AM05 predicts that CdHg2SeTe2 in C2 has a me* of 0.28 m0.
r2SCAN+D3(BJ)-ATM predicts that ordered Rb0.5K2.5P in P3m1 has a me* of 0.19 m0.
DFT-PBEsol gives PdPt2Zn2O8 in C2 a me* of 1.40 m0.
DFT-r2SCAN gives fergusonite lutetium niobate (remark: doubtful) a me* of 1.62 m0.
DFT-HSE06 predicts that PdTeO3 in P21/m has a me* of 0.56 m0.
HSE03 gives ScInTe3 in Cmc21 a me* of 0.44 m0.
DFT-PBEsol gives Li2AgAsSe3S in Cm a me* of 0.37 m0.
r2SCAN+D3(BJ) predicts that an atomically thin sheet of Te2Se in P63mc (1 layer) has a me* of 0.11 m0.